Calculated properties

At the LDA level, CaPbTeO6 [P312] (remark: doubtful: it includes the strain energy of another functional's geometry) shows an E_f of -1.84 eV per atom.
According to MACE-MPA-0 (machine-learned potential), AlCo2Ta2As [No. 40] has an E_f of -0.25 eV per atom.
At the optB88-vdW level, In2CuCo3 [No. 156] (remark: doubtful: it includes the strain energy of another functional's geometry) shows an E_f of 0.46 eV per atom.
According to PBEsol, ordered Sc0.2Al0.8N [No. 44] has an E_f of -1.49 eV per atom.
According to PBEsol, monoclinic Nb6C5 [C2/m] has an E_f of -0.70 eV per atom.
According to r²SCAN, Ag5PO4F2 [No. 38] has an E_f of -1.22 eV per atom.
According to r²SCAN, HfCr3Al2C2 [P3m1] has an E_f of -0.18 eV per atom.
According to PBEsol, Li3AgI4 [Amm2] has an E_f of -1.12 eV per atom.
According to LDA, WMo2TaO8 [P2/m] (remark: doubtful: it includes the strain energy of another functional's geometry) has an E_f of -2.50 eV per atom.
According to PBEsol, MnAg3Sc3Se8 [No. 166] has an E_f of -0.89 eV per atom.
At the PBEsol level, Hf2ZrSnO8 [P-42m] shows an E_f of -3.07 eV per atom.
At the PBEsol level, Zr2Sr3Se7 [No. 139] shows an E_f of -1.55 eV per atom.
At the LDA level, TaTl2SCl5 [No. 107] (remark: doubtful: it includes the strain energy of another functional's geometry) shows an E_f of -1.23 eV per atom.
At the r²SCAN level, Pt3FeY2Si4 [No. 115] shows an E_f of -1.02 eV per atom.
According to r²SCAN, InB3N2P2 [No. 6] has an E_f of -0.24 eV per atom.
According to r²SCAN, PbCdSe2 [P4/mmm] has an E_f of -0.60 eV per atom.
According to HSE06, NiRuTiHf [No. 99] (remark: doubtful: it includes the strain energy of another functional's geometry) has an E_f of -0.63 eV per atom.
At the MS1 level, MoTaTi2 [No. 123] (remark: doubtful: it includes the strain energy of another functional's geometry) shows an E_f of 0.04 eV per atom.
At the PBEsol level, PrNiSi [I41md] shows an E_f of -0.71 eV per atom.
At the HSE06 level, GaCrZrC [No. 156] shows an E_f of -0.36 eV per atom.
At the WC level, GaAl2Pt3Zr3 [No. 38] (remark: doubtful: it includes the strain energy of another functional's geometry) shows an E_f of -1.04 eV per atom.
At the HSE06 level, Mo2Ta4ZrHfC6 [No. 6] shows an E_f of -0.59 eV per atom.
According to PBEsol, Ag2BeGeTe3S [No. 1] has an E_f of -0.18 eV per atom.
According to PET-MAD-S 1.6 (machine-learned potential), SnAg [No. 221] has an E_f of 0.21 eV per atom.